When Pd$_2$Pt$_4$Nb (C2/m) is calculated with GGA-PBEsol, the Debye temperature from elastic constants is 318.4 K. When Pt$_2$Rh$_3$Cr (Cm) is calculated with PET-OMat-S (machine-learned potential), the Debye temperature from elastic constants is 356.8 K. We ran GGA-PBEsol on WTa$_6$C$_7$ (C2/m) and found that its Debye temperature from elastic constants is 576.3 K. We ran GGA-PBEsol on Al$_2$CuCo (Cmme) and found that its Debye temperature from elastic constants is 566.5 K.